hafnon (hafnium silicate), B replacing Hf (BHf) / G₀W₀@r²SCAN + r²SCAN relaxation energies (remark: the host's gap may be too narrow; the carriers probably lie mostly on the host's atoms; not converged with the cell's size; not checked against measurements) / (+3/+2) thermodynamic transition level above the valence band edge 1.18 eV
N-Si2Ga dangling bond near the polar GaN/Si3N4 interfaces, 1.1 Å into the amorphous Si3N4 from interface 1, the Ga face, (0001), of GaN against Si3N4, total charge 0, reaction: N• + H2 → N-H + H / HISS (remark: one path at one site in one model; the released atom ends up bonded, not free; an end point may not be fully relaxed; not checked against measurements) / ΔE_IS vs. DB⁰ + H2(g) 1.84 eV / ΔE(∞), reactants and products each at infinite separation 0.20 eV
CH3-functionalized α-cristobalite SiO2(101) with 4.9 Si–CH3 sites/nm², O atom (in C5H8O2; bonded to H and C; donating an H bond to O) of reacted acetylacetone (enol) (turned into C6H11O2 (with CH3 from the slab, on Si)), at a coverage of 0.61/nm² / r²SCAN on r²SCAN+rVV10 geometries (remark: other products may be lower) / ground-state partial charge on O from Bader analysis -1.29 e / final-state partial charge on O from Bader analysis, including the charge of the core hole -0.78 e / Bader electrons gained by the adsorbate upon core-hole creation (overestimates the charge transfer) 0.16
the gas-phase dissociation VO(OiPr)2 → V(OiPr)2 + O / r²SCAN-D4//ωB97X-D3(BJ) (remark: not checked against measurements) / bond cleavage energy at 0 K 6.48 eV
amorphous indium gallium zinc oxide with an atomic ratio of In:Ga:Zn = 1:1:2, O atom (bonded to 1 In, 1 Ga and 2 Zn at 1.91 to 2.21 Å), non-defective cell, melt-quench realization 1 / DFT (r2SCAN) (remark: such values missed their lab check; a learned potential made the glass; the sign means little, as η is near 1) / ¹⁷O quadrupolar coupling constant C_Q -2.03 MHz / η_Q 0.91
perovskite BaTiO3, (111) film at 0% biaxial strain, space group Cm, pseudocubic axes a ≤ b ≤ c / DFT-PBEsol (remark: the same calculation in r2SCAN+rVV10 missed its lab check; functionals give different space groups; the cell is polar, so this may be a frozen ferroelectric's response; r2SCAN+rVV10 missed a lab check of how strain shifts anatase's soft mode) / frequency of the soft mode polarized along a 164 cm-1 / soft phonon frequency for polarization along b 164 cm-1 / soft-mode frequency (E ∥ c) 164 cm-1 / fractional soft-mode contribution to ε_ion along a 0.31 / fractional soft-mode contribution to ε_ion along b 0.18 / soft-mode fraction of the ionic dielectric constant along c 0.17
4H-SiC(0001) with each outermost Si capped by one OH, F atom (in HF, which has no bond to the surface; bonded to H; accepting an H bond from O, donating an H bond to O) of reacted F2 (split into F (on Si) and HF (with H from the slab, with no bond to the surface)), at a coverage of 1.02/nm² / PBEsol ΔSCF on r²SCAN+rVV10 geometries (remark: not checked against measurements; an idealized termination; other products may be lower) / F 1s core-level shift with respect to F bound to another F in gaseous F2 -6.27 eV
clean (001) surface of C54-TiSi2, reaction [C6H6N]* + MoCl5 → Cl* + [C6H6N]MoCl4 at a full inhibitor layer of aniline (bound by aniline → C6H6N* + H*; 4.5 per nm²), in-plane cell area 1.57 nm² / r²SCAN+rVV10 (remark: not checked against measurements; the slab has a lower form) / energy change of reaction from isolated reactants to adsorbed products 0.70 eV / ΔE_rxn (separated reactants → separated products) -0.57 eV
InGaZnO4 in the amorphous phase, O atom (bonded to 1 In, 1 Ga and 2 Zn; 3.08 Å from the defect) at an O vacancy holding one H (charge +1; as H on metal; the missing O was bonded to 1 Ga and 2 Zn; nearest metals Ga at 1.7 Å, Zn at 2.2 Å, Zn at 2.3 Å, Ga at 3.2 Å and Ga at 3.4 Å) / HSE06 on r²SCAN geometries (remark: such values missed their lab check; a learned potential made the glass) / ¹⁷O quadrupolar coupling constant C_Q 3.92 MHz
bare Mo(110), reaction Mo(MeCp)(CO)2(NO) → O* + C8H7MoNO2* (Mo(MeCp)(CO)2(NO) = dicarbonyl(methylcyclopentadienyl)(nitrosyl)molybdenum) at a full inhibitor layer of (dimethylamino)trimethylsilane (bound by SiMe3(NMe2) → SiC5H14N* + ½ H2; 2.0 per nm²), less one molecule per cell,, 1.54 nm² cell / r²SCAN+rVV10 (remark: an unconfirmed saddle) / transition-state Bader charge of the reacting Mo atom 0.49 e / transition-state Bader charge of the reacting N atom -0.95 e / transition-state Bader charge of the reacting O atom -0.79 e
Si(100)-(2×1):H with one H per dimer atom, reaction SiH3Me → SiH2Me* + H* (opening one of the surface's Si-Si bonds; SiH3Me = methylsilane), in-plane cell area 1.18 nm² / r²SCAN+rVV10 (remark: not checked against measurements) / energy change of reaction from isolated reactants to adsorbed products -0.25 eV
hexagonal palladium silicide (Pd2Si) [P-62m], Si-on-Pd antisite defect (SiPd), crystallographic position 3f, occupied by Pd in the ideal crystal / RPBE + defect scattering theory (remark: not checked against measurements; the crystal distorts easily, so it may depend on the cell; may depend on the cell's size; may not be converged with the cell's size) / direction-averaged residual resistivity per atomic percent in the dilute limit 25.2 μΩ cm per at.%
bare Ru(0001) surface, reaction Ru(chd)(CO)3 → C9H7O3Ru* + H* (by C-H scission; Ru(chd)(CO)3 = tricarbonyl(1,3-cyclohexadiene)ruthenium) at a full inhibitor layer of bis(dimethylamino)dimethylsilane (bound by SiMe2(NMe2)2 → SiC6H17N2* + ½ H2; 1.9 per nm²), in-plane cell area 1.57 nm² / r²SCAN+rVV10 (remark: not checked against measurements; no path to this product was searched; the inhibitors move aside, over an unknown barrier) / energy change of reaction from isolated reactants to adsorbed products -2.56 eV
amorphous indium gallium zinc oxide with an atomic ratio of In:Ga:Zn = 3:1:2, Zn atom (bonded to 5 O at 1.94 to 2.48 Å), non-defective cell, melt-quench realization 4 / DFT (r2SCAN) (remark: such values missed their lab check; a learned potential made the glass) / ⁶⁷Zn quadrupole coupling constant (C_Q) -24.3 MHz / η_Q 0.87
the reaction 3 RhCp(CO)2(g) + 4 SiH3N(CH3)2(g) → Rh3Si4(s) + 3 CpH(g) + 4 CH3NCH2(g) + 6 CO(g) + 13/2 H2(g) / rev-vdW-DF2 (remark: this method missed its lab check, putting depositions too far uphill) / reaction energy (electronic) 4.34 eV / reaction free energy at 200 °C with each gas at 1 bar -4.38 eV / reaction free energy at 300 °C with each gas at 1 bar -5.98 eV / reaction free energy at 400 °C with each gas at 1 bar -7.57 eV
the gas-phase dissociation SeCl(OMe) → SeCl + OCH3 / B2GP-PLYP-D3(BJ)//ωB97X-D3(BJ) (remark: not checked against measurements) / bond cleavage energy at 0 K 2.32 eV
gas-phase reaction Ga(NMe2) → GaH + MeN=CH2 / transition-state theory on r²SCAN-D4//PBE0-D3(BJ) (remark: not checked against measurements; the saddle lies below the separated products) / log10 of the first-order rate coefficient at the high-pressure limit, in s⁻¹, at 200 °C -3.2 / log10 of the first-order rate coefficient at the high-pressure limit, in s⁻¹, at 300 °C 0.4 / log10 of the first-order rate coefficient at the high-pressure limit, in s⁻¹, at 400 °C 2.6
amorphous Al2O3 with no terminating surface groups, reaction Ru(EtCp)2 → Ru(EtCp)* + EtCp* (Ru(EtCp)2 = bis(ethylcyclopentadienyl)ruthenium), in-plane cell area 1.11 nm² / r²SCAN+rVV10 (remark: this method missed its lab check on barriers; one patch of a glass that a learned potential made; the saddle covers only part of the step) / apparent barrier (transition state vs. separated reactants) 0.62 eV
W-for-In substitution with H introduced near the bixbyite In2O3(001)/amorphous Al2O3 heterointerface, 3.7 Å from interface 1, on the bixbyite In2O3 side / hybrid DFT (HSE06) (remark: one site in one model; the passivant doesn't stay bonded at the defect) / total spin moment in charge state +4 0.00 μ_B
MoO2I2 adsorbate on the silicon-terminated (112) face of tetragonal-phase MoSi2 / rev-vdW-DF2 (remark: the surface itself rearranges; some starts fell apart, so it may be short-lived) / length of the longest Mo-O bond within the adsorbed species 2.31 Å
threefold-coordinated N with a dangling bond (bonded to three Ga) near the Al2O3/Al0.25Ga0.75N(0001) interface, 1.0 Å into the Al0.25Ga0.75N from interface 2, the N face, (000-1), of Al0.25Ga0.75N against Al2O3, total charge 0, reaction: N• + H2 → N-H + H / RPBE (remark: one path at one site in one model; a doubtful saddle; no saddle lies above both ends; not checked against measurements) / apparent activation energy relative to the separated neutral dangling bond and gas-phase H2 0.97 eV
free pair of neutral chromium and germanium atoms, Φ = V/V_C, with V_C the bare-nucleus Coulomb repulsion, lowest electronic state found / scalar-relativistic r²SCAN (remark: not checked against measurements) / screening function φ(0.25 Å) 0.186 / screening function φ(0.3 Å) 0.145 / screening function φ(0.35 Å) 0.116 / screening function φ(0.4 Å) 0.0925 / screening function φ(0.45 Å) 0.0719 / screening function φ(0.5 Å) 0.0565
hydroxylated m-HfO2(-111) (2.3 terminal OH and 2.3 μ-OH per nm²), band of the antisymmetric C-F stretch of CF bonded to C and two F (mixed with the skeletal bend at C bonded to C and three F; the higher in wavenumber of 2 such; one mode per cell) at the reacting site after the step OH* + CF3COOH → O2CCF3* + H2O, 1.3 nm² per periodic cell / DFT-PBEsol (remark: such values missed their lab check in r2SCAN+rVV10; the product may have lower forms) / band position (harmonic approximation) 1192 cm-1
oxygen-deficient Sc-doped rutile TiO2 (2 Ti-site Sc and 1 O vacancy in 8 f.u.), film orientation: (110), biaxial strain: +2%, space group: Cm, configuration: lowest in energy found, axes: ideal rutile with a ≤ b, conditions: single domain, 0 K, fixed strain / DFT-PBEsol (remark: the same calculation in r2SCAN+rVV10 missed its lab check; functionals disagree on whether it's polar; for one orientation of the dopants; the cell is polar, so this may be a frozen ferroelectric's response; undoped rutile TiO2 comes out much too soft) / average total (electronic + ionic) dielectric constant 105 / out-of-plane static κ 23.8 / static dielectric constant along a 125 / b-axis static k value 129 / static permittivity ε_c 60.5
disordered RuO2 layer on Ru(0001), with 3.8 OH per nm² (a model of ruthenium's native oxide), reaction HfCl4 → HfCl3* + Cl* at a full inhibitor layer of acetic acid (bound by AcOH + OH* → C2H3O2* + H2O; 3.8 per nm²), less one molecule per cell,, 1.57 nm² cell, gas at 10 Pa / transition-state theory on r²SCAN+rVV10 (remark: not checked against measurements; one patch of a glass that a learned potential made; the product can fall back, so it assumes a further step that takes 1 s; the reference layer relaxed to a lower form; with estimated vibrations) / log10(r_net / s⁻¹) per site at 150 °C, competing reactions neglected -3.9 / log10(r_net / s⁻¹) per site at 250 °C, competing reactions neglected -3.2 / log10(r_net / s⁻¹) per site at 350 °C, competing reactions neglected -3.2
tetragonal tungsten disilicide (WSi2) [I4/mmm], W vacancy hopping, self-diffusion / PBEsol on r²SCAN geometries (remark: not checked against measurements; a structure wasn't relaxed in its final electronic state; activation energies built on it missed their lab check) / migration energy in the (001) plane 7.01 eV / upper bound on the migration barrier for three-dimensional diffusion 9.98 eV
amorphous Si3N4 with 4.3 NH2 and 4.3 NH per nm², reaction [C6H5S]* + HfCp(NMe2)3 → NMe2* + [C6H5S]Hf(C5H5)(NMe2)2 (HfCp(NMe2)3 = (cyclopentadienyl)tris(dimethylamido)hafnium) at a full inhibitor layer of benzenethiol (bound by PhSH + NH2* → C6H5S* + NH3; 3.4 per nm²), 1.16 nm² cell, gas at 10 Pa / transition-state theory on HSE06-D3(BJ)//r²SCAN+rVV10 (remark: not checked against measurements; from a constrained structure, not a true saddle; its edge-sharing tetrahedra may be unusually reactive; one patch of a glass that a learned potential made; the final products' energy is unknown; the slab has a lower form; with estimated vibrations) / log10(r_net / s⁻¹) per site at 150 °C, competing reactions neglected -65.2 / log10(r_net / s⁻¹) per site at 250 °C, competing reactions neglected -53.5 / log10(r_net / s⁻¹) per site at 350 °C, competing reactions neglected -45.6
bare Cu(111), ordered monolayer of the thiol C12H10S (R-SH → RS* + ½ H2, R = biphenyl-4-yl), 5.21 molecules per nm², 2 per cell / r²SCAN+rVV10 on rev-vdW-DF2 geometries (remark: not checked against measurements; without the metal adatoms that real thiolates bind) / grafting energy per molecule from the vapour onto the ungrafted surface (favourable when negative) -1.56 eV
monoclinic gallium oxide, In replacing Ga complexed with a Ga vacancy (InGa–VGa), lowest formation energy configuration for each q / DD-r²SCAN (remark: the supercell may bias an open shell's anisotropy; not checked against measurements) / lowest eigenvalue of the elastic dipole tensor in charge state -2, with the Fermi level at the VBM (positive for lattice expansion) -2.3 eV / middle of the three eigenvalues of the elastic dipole P, charge state q = -2, Fermi level pinned at the VBM, P > 0 for expansion 12.8 eV / largest principal elastic dipole component, q = -2, Fermi level referenced to and set at the VBM (positive sign for lattice dilation) 17.0 eV
substrate-free ZrO2 film 8 cation layers thick, cut parallel to the (011) plane of the monoclinic P21/c crystal, both in-plane lattice parameters strained by +1.5%, bare faces / one-shot HSE06 on r²SCAN+rVV10 orbitals and geometries (remark: not checked against measurements) / E_surf (mean of both faces, relative to the equally strained crystal) 1.42 J/m2 / relative energy (unstrained monoclinic P21/c bulk taken as zero) 443.8 meV per cation / parent-crystal energy at the film's strain, referenced to the bulk monoclinic P21/c phase at zero strain 11.5 meV per cation
gaseous Ti(NMe2)2, name: bis(dimethylamido)titanium / binary-encounter-Bethe (BEB) theory on Hartree-Fock orbitals with an ωB97M-V threshold (remark: not checked against measurements; Hartree-Fock's electronic state may differ from DFT's) / total ionisation cross section σ_ion for 50 eV electrons 18.8 Å² / total ionisation cross section σ_ion for 70 eV electrons 19.9 Å² / total ionisation cross section σ_ion for 100 eV electrons 19.4 Å² / total ionisation cross section σ_ion for 200 eV electrons 15.5 Å² / total ionisation cross section σ_ion for 500 eV electrons 9.14 Å² / total ionisation cross section σ_ion for 1000 eV electrons 5.55 Å²
free pair of neutral argon and antimony atoms, lowest electronic state found, relative to the separated-atom limit / scalar-relativistic PBE0 (remark: not checked against measurements) / interaction energy at a separation of 3.25 Å 0.158 eV / interaction energy at a separation of 3.5 Å 0.068 eV / interaction energy at a separation of 3.75 Å 0.026 eV